Calculated properties

With PBEsol on r2SCAN geometries, we obtain for N on O's site (1.3 Å outside the electrode's outer plane that the polarization points away from; nearest its centre are N at 0.0 Å, W at 1.9 Å and W at 2.1 Å) in a stack of orthorhombic-phase Hf<sub>0.5</sub>Zr<sub>0.5</sub>O<sub>2</sub> layer contacted on both sides by W(001), with oxygen added at 6.0 atoms nm⁻² (remark: atoms' shifts narrowly missed their lab check; one small model of the interface; the stack has a lower, rebuilt form) an average initial-state O 1s BE shift due to the defect for 2 atoms 3.2 Å from its center of -0.03 eV, an initial-state W 4f BE with the defect minus that without it, for one atom 3.3 Å from the defect center of -0.02 eV, an initial-state W 4f BE with the defect minus that without it, for one atom 3.4 Å from the defect center of -0.02 eV, an initial-state O 1s BE with the defect minus that without it, for one atom 3.4 Å from the defect center of -0.02 eV, an initial-state Hf 4f BE with the defect minus that without it, for one atom 3.4 Å from the defect center of 0.03 eV and an initial-state O 1s BE with the defect minus that without it, for one atom 3.5 Å from the defect center of -0.02 eV. Calculations on an O vacancy with added F (charge +1; 0.7 Å into the orthorhombic Hf0.5Zr0.5O2 from the interface; nearest its centre are F at 0.0 Å, Zr at 2.1 Å and Hf at 2.2 Å) in a stack of layer of (100)-oriented o-Hf<sub>0.5</sub>Zr<sub>0.5</sub>O<sub>2</sub> with an amorphous SiO<sub>2</sub> underlayer with PBEsol on HSE06 geometries (remark: atoms' shifts narrowly missed their lab check; one small model of the interface; the alloy is an ordered stand-in) yield an initial-state ΔBE(O 1s) due to the defect (single atom, higher ΔBE of 2 site types 2.8 Å from defect center) of 0.23 eV, a change in O 1s binding energy on introducing the defect (initial-state model, single atom, lower in value of 2 kinds of site 2.9 Å from the defect centre) of 0.20 eV, an initial-state ΔBE(O 1s) due to the defect (single atom, higher ΔBE of 2 site types 2.9 Å from defect center) of 0.29 eV, an initial-state Si 2p BE with the defect minus that without it, for one atom 2.9 Å from the defect center of 0.31 eV, an initial-state Si 2p BE with the defect minus that without it, for one atom 3.0 Å from the defect center of 0.25 eV and an initial-state O 1s BE with the defect minus that without it, for one atom 3.0 Å from the defect center of 0.36 eV. With PBEsol on HSE06 geometries, we obtain for an O vacancy with added S (charge +6; 0.9 Å into the amorphous Al2O3 from the interface; nearest its centre are S at 0.0 Å, O at 1.5 Å and O at 1.5 Å) in a stack of a-Al<sub>2</sub>O<sub>3</sub>/a-InGaZn<sub>4</sub>O<sub>7</sub> stack (remark: atoms' shifts narrowly missed their lab check; one small model of the interface; includes a wider rearrangement of the stack; an unsure alignment; atoms move off their sites; the passivant doesn't stay bonded at the defect) a change in O 1s binding energy on introducing the defect (initial-state model, single atom, lower in value of 2 kinds of site 1.5 Å from the defect centre) of 1.72 eV, an initial-state ΔBE(O 1s) due to the defect (single atom, higher ΔBE of 2 site types 1.5 Å from defect center) of 3.77 eV, an initial-state O 1s BE with the defect minus that without it, for one atom 1.6 Å from the defect center of 3.02 eV, an initial-state Zn 2p BE with the defect minus that without it, for one atom 2.8 Å from the defect center of 1.69 eV, an initial-state Al 2p BE with the defect minus that without it, for one atom 2.9 Å from the defect center of 1.72 eV and a defect-induced chemical shift of the oxygen 1s binding energy (initial state, one atom, 3rd highest value among 3 environments at 3.0 Å from the defect centre) of 0.74 eV. With PBEsol on HSE06 geometries, we obtain for a Ga vacancy with added H (charge 0; 1.3 Å into the amorphous InGaZnO4 from the interface; nearest its centre are O at 0.9 Å, H at 1.1 Å and In at 1.6 Å) in a stack of simulation model 2 of a non-crystalline SiO<sub>2</sub> layer over non-crystalline InGaZnO<sub>4</sub> (remark: atoms' shifts narrowly missed their lab check; one small model of the interface; includes a wider rearrangement of the stack; atoms move off their sites) an initial-state O 1s BE with the defect minus that without it, for one atom 0.9 Å from the defect center of 0.07 eV, an initial-state In 3d BE with the defect minus that without it, for one atom 1.6 Å from the defect center of -0.55 eV, an initial-state O 1s BE with the defect minus that without it, for one atom 2.4 Å from the defect center of 0.39 eV, an initial-state O 1s BE with the defect minus that without it, for one atom 2.5 Å from the defect center of -0.06 eV, an initial-state O 1s BE with the defect minus that without it, for one atom 2.6 Å from the defect center of 0.06 eV and a change in Zn 2p binding energy on introducing the defect (initial-state model, single atom, lower in value of 2 kinds of site 2.9 Å from the defect centre) of -0.61 eV. Calculations on an O vacancy (charge +2; 4.4 Å into the amorphous Al2O3 from the interface; nearest its centre are Al at 2.1 Å, Al at 2.2 Å and Al at 2.2 Å) in a stack of a-Al<sub>2</sub>O<sub>3</sub>/β-Ga<sub>2</sub>O<sub>3</sub>(-201) with PBEsol on HSE06 geometries (remark: atoms' shifts narrowly missed their lab check; one small model of the interface; the glass has partly ordered) yield an initial-state O 1s BE with the defect minus that without it, for one atom 2.5 Å from the defect center of 1.39 eV, an initial-state O 1s BE with the defect minus that without it, for one atom 2.7 Å from the defect center of 1.51 eV, an initial-state O 1s BE with the defect minus that without it, for one atom 2.8 Å from the defect center of 0.92 eV, an initial-state O 1s BE with the defect minus that without it, for one atom 2.9 Å from the defect center of 1.31 eV, an initial-state Al 2p BE with the defect minus that without it, for one atom 3.0 Å from the defect center of 0.97 eV and an initial-state Al 2p BE with the defect minus that without it, for one atom 3.1 Å from the defect center of 0.67 eV. Calculations on a Si dangling bond (backed by three O) with added OH (charge 0; 5.4 Å into the amorphous SiO2 from the interface; nearest its centre are O at 0.4 Å, H at 1.0 Å and Si at 1.3 Å) in a stack of nitrided SiO<sub>2</sub> film on the Si(001) substrate with PBEsol on HSE06 geometries (remark: atoms' shifts narrowly missed their lab check; one small model of the interface) yield an initial-state O 1s BE with the defect minus that without it, for one atom 3.1 Å from the defect center of -0.08 eV, an initial-state O 1s BE with the defect minus that without it, for one atom 3.2 Å from the defect center of -0.02 eV, an initial-state Si 2p BE with the defect minus that without it, for one atom 3.2 Å from the defect center of -0.01 eV, an average initial-state O 1s BE shift due to the defect for 2 atoms 3.3 Å from its center of 0.11 eV, an initial-state Si 2p BE with the defect minus that without it, for one atom 3.3 Å from the defect center of 0.21 eV and a change in Si 2p binding energy on introducing the defect (initial-state model, single atom, lower in value of 2 kinds of site 3.4 Å from the defect centre) of -0.09 eV. With PBEsol on HSE06 geometries, we obtain for an O vacancy (charge 0; 5.4 Å into the amorphous SiO2 from the interface; nearest its centre are Si at 1.4 Å, Si at 1.4 Å and O at 2.1 Å) in a stack of SiO<sub>2</sub>/4H-SiC(1-100) stack (remark: atoms' shifts narrowly missed their lab check; one small model of the interface) an initial-state O 1s BE with the defect minus that without it, for one atom 3.5 Å from the defect center of 0.10 eV, an initial-state O 1s BE with the defect minus that without it, for one atom 3.6 Å from the defect center of -0.08 eV, an initial-state Si 2p BE with the defect minus that without it, for one atom 3.7 Å from the defect center of -0.09 eV and an initial-state Si 2p BE with the defect minus that without it, for one atom 3.8 Å from the defect center of 0.08 eV. Calculations on an As dangling bond (backed by one As, one Ga and one In) with O in place of the As (charge 0; 1.5 Å into the In0.5Ga0.5As from the interface; nearest its centre are O at 0.0 Å, As at 1.8 Å and In at 2.1 Å) in a stack of Al2O3 on As-terminated In0.5Ga0.5As(001) with PBEsol on HSE06 geometries (remark: atoms' shifts narrowly missed their lab check; one small model of the interface; the alloy is an ordered stand-in) yield an initial-state O 1s BE with the defect minus that without it, for one atom 4.5 Å from the defect center of -0.03 eV, an initial-state O 1s BE with the defect minus that without it, for one atom 4.6 Å from the defect center of -0.04 eV and an average initial-state Al 2p BE shift due to the defect for 2 atoms 4.7 Å from its center of -0.04 eV. With PBEsol on HSE06 geometries, we obtain for an O vacancy (charge -1; spin moment 1 μB; 1.8 Å into the amorphous Al2O3 from the interface at the C face (000-1) of 4H-SiC; nearest its centre are Al at 1.2 Å, Al at 1.8 Å and Al at 2.0 Å) in a stack of Al<sub>2</sub>O<sub>3</sub>/4H-SiC(0001) stack (remark: atoms' shifts narrowly missed their lab check; one small model of the interface) an initial-state O 1s BE with the defect minus that without it, for one atom 2.7 Å from the defect center of -0.25 eV, an initial-state O 1s BE with the defect minus that without it, for one atom 2.9 Å from the defect center of -0.58 eV, an initial-state C 1s BE with the defect minus that without it, for one atom 2.9 Å from the defect center of -0.43 eV, an initial-state Al 2p BE with the defect minus that without it, for one atom 3.0 Å from the defect center of -0.23 eV, an initial-state O 1s BE with the defect minus that without it, for one atom 3.1 Å from the defect center of -0.50 eV and an initial-state Al 2p BE with the defect minus that without it, for one atom 3.1 Å from the defect center of -0.33 eV. Calculations on an O vacancy (2.2 Å into the monoclinic HfO2(010) from the electrode's outer plane; nearest its centre are Ti at 2.3 Å, Hf at 2.3 Å and Hf at 2.3 Å) in a stack of metal-insulator-metal stack of monoclinic (010) HfO<sub>2</sub> with (001) TiN electrodes with PBEsol on r2SCAN geometries (remark: atoms' shifts narrowly missed their lab check; one small model of the interface; the stack has a lower, rebuilt form) yield a mean defect-induced chemical shift of the oxygen 1s binding energy (initial state, 2 atoms, lower-valued of 2 environments at 2.9 Å from the defect centre) of -0.01 eV, an initial-state ΔBE(O 1s) due to the defect (single atom, higher ΔBE of 2 site types 2.9 Å from defect center) of 0.04 eV, an average initial-state N 1s BE shift due to the defect for 3 atoms 3.0 Å from its center of 0.05 eV, an initial-state N 1s BE with the defect minus that without it, for one atom 3.1 Å from the defect center of 0.04 eV and an initial-state Hf 4f BE with the defect minus that without it, for one atom 3.1 Å from the defect center of -0.08 eV. With PBEsol on HSE06 geometries, we obtain for W on In's site with added H (charge +4; at the interface; nearest its centre are O at 0.9 Å, H at 1.5 Å and W at 1.5 Å) in a stack of a-Al<sub>2</sub>O<sub>3</sub>/bixbyite In<sub>2</sub>O<sub>3</sub>(001) (remark: atoms' shifts narrowly missed their lab check; one small model of the interface; includes a wider rearrangement of the stack) an initial-state O 1s BE with the defect minus that without it, for one atom 2.8 Å from the defect center of 1.54 eV, a change in O 1s binding energy on introducing the defect (initial-state model, single atom, lower in value of 2 kinds of site 2.9 Å from the defect centre) of 1.81 eV, an initial-state ΔBE(O 1s) due to the defect (single atom, higher ΔBE of 2 site types 2.9 Å from defect center) of 2.40 eV, an initial-state In 3d BE with the defect minus that without it, for one atom 3.1 Å from the defect center of 1.15 eV, an initial-state Al 2p BE with the defect minus that without it, for one atom 3.1 Å from the defect center of 1.30 eV and an initial-state Al 2p BE with the defect minus that without it, for one atom 3.6 Å from the defect center of 1.05 eV. Calculations on an O vacancy with added N (charge +3; 0.6 Å into the amorphous SiO2 from the interface; nearest its centre are N at 0.0 Å, O at 1.2 Å and Si at 1.9 Å) in a stack of m-HfO<sub>2</sub>(001) on a-SiO<sub>2</sub> with PBEsol on HSE06 geometries (remark: atoms' shifts narrowly missed their lab check; one small model of the interface; includes a wider rearrangement of the stack; atoms move off their sites; the atoms were relaxed in a higher electronic state) yield an initial-state O 1s BE with the defect minus that without it, for one atom 1.2 Å from the defect center of 3.21 eV, an initial-state Si 2p BE with the defect minus that without it, for one atom 1.9 Å from the defect center of 1.25 eV, an initial-state Hf 4f BE with the defect minus that without it, for one atom 2.4 Å from the defect center of 0.99 eV, a change in O 1s binding energy on introducing the defect (initial-state model, single atom, lower in value of 2 kinds of site 2.6 Å from the defect centre) of 1.03 eV, an initial-state ΔBE(O 1s) due to the defect (single atom, higher ΔBE of 2 site types 2.6 Å from defect center) of 1.86 eV and an initial-state O 1s BE with the defect minus that without it, for one atom 2.7 Å from the defect center of 1.82 eV.